Simulation summary

| Compound | System | Method | Remark | Result |
|---|---|---|---|---|
| Pnma Rh2Si(010) with a flat, clean surface | primitive 2D unit cell of the surface | PBEsol + Boltzmann transport | the same calculation in r2SCAN missed its lab check on pure metals | degree of diffuse electron scattering, 1 - p (0 when purely specular) 0.472; surface-scattering contribution to the resistivity–thickness product per surface, thick-film limit, averaged over current directions 10.71 μΩ cm nm; dρ/d(1/t) per surface in the thick-film limit, J ∥ [100] 15.02 μΩ cm nm; dρ/d(1/t) per surface in the thick-film limit, J ∥ [001] 6.48 μΩ cm nm; fraction of drift momentum lost in electron scattering, 1 - p, before relaxation (0 if specular) 0.480; Δρ·d per surface, thick-film limit, p = 0 22.71 μΩ cm nm |
| ZrSi2(110) (C49 phase) with a clean, flat Si-terminated surface | cleavage plane chosen to leave the surface layer 0.37 Å above the adjacent (Si) layer, primitive (1×1) cell | LAK + Boltzmann transport | the same calculation in r2SCAN missed its lab check on pure metals | degree of diffuse electron scattering, 1 - p (0 when purely specular) 0.681; surface-scattering contribution to the resistivity–thickness product per surface, thick-film limit, averaged over current directions 39.47 μΩ cm nm; dρ/d(1/t) per surface in the thick-film limit, J ∥ [001] 25.90 μΩ cm nm; dρ/d(1/t) per surface in the thick-film limit, J ∥ [1-10] 53.03 μΩ cm nm; fraction of drift momentum lost in electron scattering, 1 - p, before relaxation (0 if specular) 0.666; Δρ·d per surface, thick-film limit, p = 0 57.98 μΩ cm nm |
| CsCl-structured IrAl(110) with 1 C adatom/cell | A = 101 Å² per surface cell | PBEsol + spin-orbit coupling + Boltzmann transport | the same calculation in r2SCAN missed its lab check on pure metals; a wider cell would probably scatter more | degree of diffuse electron scattering, 1 - p (0 when purely specular) 0.272; surface-scattering contribution to the resistivity–thickness product per surface, thick-film limit, averaged over current directions 11.82 μΩ cm nm; dρ/d(1/t) per surface in the thick-film limit, J ∥ [001] 7.24 μΩ cm nm; dρ/d(1/t) per surface in the thick-film limit, J ∥ [1-10] 16.27 μΩ cm nm; per-defect diffuse scattering cross section 8.1 Å²; excess ρ·t over the clean surface for a normalized defect density of 1 nm⁻² 3.50 μΩ cm nm |
| fluorite PtAl2(110) with a flat, clean surface | primitive 2D unit cell of the surface | PBEsol + spin-orbit coupling + Boltzmann transport | the same calculation in r2SCAN missed its lab check on pure metals | degree of diffuse electron scattering, 1 - p (0 when purely specular) 0.344; surface-scattering contribution to the resistivity–thickness product per surface, thick-film limit, averaged over current directions 5.31 μΩ cm nm; dρ/d(1/t) per surface in the thick-film limit, J ∥ [1-10] 3.94 μΩ cm nm; dρ/d(1/t) per surface in the thick-film limit, J ∥ [001] 6.66 μΩ cm nm; fraction of drift momentum lost in electron scattering, 1 - p, before relaxation (0 if specular) 0.280; Δρ·d per surface, thick-film limit, p = 0 15.44 μΩ cm nm |
| P-3m1 Pt2Al3(01-12) with one adsorbed H atom per cell | A = 151 Å² per surface cell | LAK + Boltzmann transport | the same calculation in r2SCAN missed its lab check on pure metals | degree of diffuse electron scattering, 1 - p (0 when purely specular) 0.574; surface-scattering contribution to the resistivity–thickness product per surface, thick-film limit, averaged over current directions 16.73 μΩ cm nm; dρ/d(1/t) per surface in the thick-film limit, J ∥ [2-1-10] 4.56 μΩ cm nm; dρ/d(1/t) per surface in the thick-film limit, J ∥ [01-1-1] 29.01 μΩ cm nm; per-defect diffuse scattering cross section 7.5 Å²; excess ρ·t over the clean surface for a normalized defect density of 1 nm⁻² 2.20 μΩ cm nm |
| fcc Rh(100) under a thin melt-quenched SiO2 layer deposited with about 4 extra O atoms per nm² | film areal density 43×10¹⁴ cm⁻², averaged over 2 structural models, A = 116 Å² | r²SCAN + Boltzmann transport | this method missed its lab check; a learned potential made the layer | degree of diffuse electron scattering, 1 - p (0 when purely specular) 0.940; thickness-normalised excess resistivity Δρ·d for one surface of a thick film 6.26 μΩ cm nm |
| fluorite CoSi2(110) roughened by a half-monolayer strip of its own atoms between two straight steps | neighbouring steps ca. 15.9 Å apart, surface area 120 Å² per cell | r²SCAN + Boltzmann transport | this method missed its lab check on pure metals; the bare face reconstructs in this cell | degree of diffuse electron scattering, 1 - p (0 when purely specular) 0.456; surface-scattering contribution to the resistivity–thickness product per surface, thick-film limit, averaged over current directions 7.90 μΩ cm nm; Δρ_∥·t per surface in the large-thickness limit (current parallel to the steps, along [1-10]) 3.01 μΩ cm nm; excess resistivity–thickness product per surface in the thick-film limit, with current along [001] normal to the step edges 12.97 μΩ cm nm |
| FeB-type TiSi(010) with a flat, clean surface | primitive surface cell | PBEsol + Boltzmann transport | the same calculation in r2SCAN missed its lab check on pure metals | degree of diffuse electron scattering, 1 - p (0 when purely specular) 0.373; surface-scattering contribution to the resistivity–thickness product per surface, thick-film limit, averaged over current directions 22.14 μΩ cm nm; dρ/d(1/t) per surface in the thick-film limit, J ∥ [001] 26.19 μΩ cm nm; dρ/d(1/t) per surface in the thick-film limit, J ∥ [100] 18.12 μΩ cm nm; fraction of drift momentum lost in electron scattering, 1 - p, before relaxation (0 if specular) 0.365; Δρ·d per surface, thick-film limit, p = 0 59.31 μΩ cm nm |
| fcc Cu(100) slab with one S adsorbate atom per surface supercell | A = 102 Å² per surface cell | PBEsol + Boltzmann transport | the same calculation in r2SCAN missed its lab check | degree of diffuse electron scattering, 1 - p (0 when purely specular) 0.390; thickness-normalised excess resistivity Δρ·d for one surface of a thick film 4.47 μΩ cm nm; per-defect diffuse scattering cross section 39.2 Å²; excess ρ·t over the clean surface for a normalized defect density of 1 nm⁻² 4.50 μΩ cm nm |
| fcc Cu(100) with a thin melt-quenched SiC overlayer | film areal density 45×10¹⁴ cm⁻², averaged over 2 structural models, A = 102 Å² | r²SCAN + Boltzmann transport | this method missed its lab check; a learned potential made the layer | degree of diffuse electron scattering, 1 - p (0 when purely specular) 0.971; thickness-normalised excess resistivity Δρ·d for one surface of a thick film 11.08 μΩ cm nm |
| fcc Ir(110) slab with a clean, flat surface | A = 125 Å² per surface cell | PBEsol + spin-orbit coupling + Boltzmann transport | the same calculation in r2SCAN missed its lab check | degree of diffuse electron scattering, 1 - p (0 when purely specular) 0.436; surface-scattering contribution to the resistivity–thickness product per surface, thick-film limit, averaged over current directions 3.20 μΩ cm nm; dρ/d(1/t) per surface in the thick-film limit, J ∥ [1-10] 2.36 μΩ cm nm; dρ/d(1/t) per surface in the thick-film limit, J ∥ [001] 4.05 μΩ cm nm; fraction of drift momentum lost in electron scattering, 1 - p, before relaxation (0 if specular) 0.439; Δρ·d per surface, thick-film limit, p = 0 7.35 μΩ cm nm |
| bcc Mo(211) with a flat, clean surface | 146 Å² surface cell | r²SCAN + Boltzmann transport | this method missed its lab check | degree of diffuse electron scattering, 1 - p (0 when purely specular) 0.383; surface-scattering contribution to the resistivity–thickness product per surface, thick-film limit, averaged over current directions 4.39 μΩ cm nm; dρ/d(1/t) per surface in the thick-film limit, J ∥ [1-1-1] 3.55 μΩ cm nm; dρ/d(1/t) per surface in the thick-film limit, J ∥ [01-1] 5.24 μΩ cm nm; fraction of drift momentum lost in electron scattering, 1 - p, before relaxation (0 if specular) 0.416; Δρ·d per surface, thick-film limit, p = 0 11.47 μΩ cm nm |
| CsCl-structured NiAl(110) with 1 Al adatom/cell | A = 93 Å² per surface cell | LAK + Boltzmann transport | the same calculation in r2SCAN missed its lab check on pure metals | degree of diffuse electron scattering, 1 - p (0 when purely specular) 0.464; surface-scattering contribution to the resistivity–thickness product per surface, thick-film limit, averaged over current directions 6.46 μΩ cm nm; dρ/d(1/t) per surface in the thick-film limit, J ∥ [001] 4.61 μΩ cm nm; dρ/d(1/t) per surface in the thick-film limit, J ∥ [1-10] 8.31 μΩ cm nm; per-defect diffuse scattering cross section 22.1 Å²; excess ρ·t over the clean surface for a normalized defect density of 1 nm⁻² 3.08 μΩ cm nm |
| O/Al3Lu(111) (L1_2, 1 adatom/cell) | A = 120 Å² per surface cell | LAK + Boltzmann transport | the same calculation in r2SCAN missed its lab check on pure metals | degree of diffuse electron scattering, 1 - p (0 when purely specular) 0.745; thickness-normalised excess resistivity Δρ·d for one surface of a thick film 16.46 μΩ cm nm; per-defect diffuse scattering cross section 12.1 Å²; excess ρ·t over the clean surface for a normalized defect density of 1 nm⁻² 2.68 μΩ cm nm |
| body-centred cubic tungsten (100) surface carrying one chlorine adatom per surface cell | A = 161 Å² per surface cell | LAK + Boltzmann transport | the same calculation in r2SCAN missed its lab check; the bare face reconstructs in this cell | degree of diffuse electron scattering, 1 - p (0 when purely specular) 0.484; thickness-normalised excess resistivity Δρ·d for one surface of a thick film 11.10 μΩ cm nm; per-defect diffuse scattering cross section 19.7 Å²; excess ρ·t over the clean surface for a normalized defect density of 1 nm⁻² 4.51 μΩ cm nm |
| C54 TiSi2(001) with 15.9 O atoms per nm², deposited at random and annealed | mean of 2 samples, 157 Å² surface cell, with a the shortest axis and c the longest | LAK + Boltzmann transport | the same calculation in r2SCAN missed its lab check on pure metals; the bare face reconstructs in this cell | degree of diffuse electron scattering, 1 - p (0 when purely specular) 0.714; surface-scattering contribution to the resistivity–thickness product per surface, thick-film limit, averaged over current directions 11.68 μΩ cm nm; dρ/d(1/t) per surface in the thick-film limit, J ∥ [100] 13.12 μΩ cm nm; dρ/d(1/t) per surface in the thick-film limit, J ∥ [010] 10.22 μΩ cm nm |
| F-covered RhAl(110) (CsCl structure type), 8.0 F atoms nm⁻², random deposition followed by annealing | mean of 2 realizations, slab cross-section 100 Å² | PBEsol + Boltzmann transport | the same calculation in r2SCAN missed its lab check on pure metals; a wider cell would probably scatter more | degree of diffuse electron scattering, 1 - p (0 when purely specular) 0.376; surface-scattering contribution to the resistivity–thickness product per surface, thick-film limit, averaged over current directions 10.40 μΩ cm nm; dρ/d(1/t) per surface in the thick-film limit, J ∥ [001] 12.94 μΩ cm nm; dρ/d(1/t) per surface in the thick-film limit, J ∥ [1-10] 7.86 μΩ cm nm |
| fcc Al(100) slab with one N adsorbate atom per surface supercell | A = 128 Å² per surface cell | LAK + Boltzmann transport | the same calculation in r2SCAN missed its lab check | degree of diffuse electron scattering, 1 - p (0 when purely specular) 0.508; thickness-normalised excess resistivity Δρ·d for one surface of a thick film 5.88 μΩ cm nm; per-defect diffuse scattering cross section 56.2 Å²; excess ρ·t over the clean surface for a normalized defect density of 1 nm⁻² 6.51 μΩ cm nm |
| hcp Ru(0001) with an O coverage of 14.8 atoms/nm², randomly deposited and annealed | mean of 2 realizations, slab cross-section 101 Å² | LAK + Boltzmann transport | the same calculation in r2SCAN missed its lab check | degree of diffuse electron scattering, 1 - p (0 when purely specular) 0.512; thickness-normalised excess resistivity Δρ·d for one surface of a thick film 3.67 μΩ cm nm |
| Si3N4/Ru(0001) interface with hcp Ru and a thin melt-quenched Si3N4 layer | film areal density 48×10¹⁴ cm⁻², averaged over 2 structural models, A = 101 Å² | LAK + Boltzmann transport | the same calculation in r2SCAN missed its lab check; a learned potential made the layer | degree of diffuse electron scattering, 1 - p (0 when purely specular) 0.796; thickness-normalised excess resistivity Δρ·d for one surface of a thick film 5.71 μΩ cm nm |
| D019 Al3Y(0001) roughened by 0.5 monolayer of its own atoms on random lattice sites | mean of 2 realizations, slab cross-section 137 Å² | r²SCAN + Boltzmann transport | this method missed its lab check on pure metals | degree of diffuse electron scattering, 1 - p (0 when purely specular) 0.706; thickness-normalised excess resistivity Δρ·d for one surface of a thick film 42.32 μΩ cm nm |
| C40 TaSi2(0001) with a flat, clean surface | primitive 2D unit cell of the surface | r²SCAN + Boltzmann transport | this method missed its lab check on pure metals | degree of diffuse electron scattering, 1 - p (0 when purely specular) 0.124; surface-scattering contribution to the resistivity–thickness product per surface, thick-film limit, averaged over current directions 3.30 μΩ cm nm; (ρ − ρ_bulk)·t per surface of a thick film (current along the lower-ρ of two perpendicular surface axes) 3.05 μΩ cm nm; Δρ·d per surface (thick-film limit, current along the higher-resistivity of two orthogonal in-plane axes) 3.54 μΩ cm nm; fraction of drift momentum lost in electron scattering, 1 - p, before relaxation (0 if specular) 0.113; Δρ·d per surface, thick-film limit, p = 0 26.53 μΩ cm nm |
| CsCl-type OsAl(110) with a thin melt-quenched SiO2 cap | film areal density 38×10¹⁴ cm⁻², averaged over 2 structural models, A = 102 Å² | PBEsol + spin-orbit coupling + Boltzmann transport | the same calculation in r2SCAN missed its lab check on pure metals; a learned potential made the layer; the bare face reconstructs in this cell | degree of diffuse electron scattering, 1 - p (0 when purely specular) 0.751; surface-scattering contribution to the resistivity–thickness product per surface, thick-film limit, averaged over current directions 8.73 μΩ cm nm; dρ/d(1/t) per surface in the thick-film limit, J ∥ [001] 7.08 μΩ cm nm; dρ/d(1/t) per surface in the thick-film limit, J ∥ [1-10] 10.37 μΩ cm nm |
| H-covered NiSi(010) (MnP structure type), 7.0 H atoms nm⁻², random deposition followed by annealing | mean of 2 realizations, slab cross-section 114 Å² | r²SCAN + Boltzmann transport | this method missed its lab check on pure metals | degree of diffuse electron scattering, 1 - p (0 when purely specular) 0.880; surface-scattering contribution to the resistivity–thickness product per surface, thick-film limit, averaged over current directions 19.09 μΩ cm nm; dρ/d(1/t) per surface in the thick-film limit, J ∥ [100] 14.31 μΩ cm nm; dρ/d(1/t) per surface in the thick-film limit, J ∥ [001] 23.87 μΩ cm nm |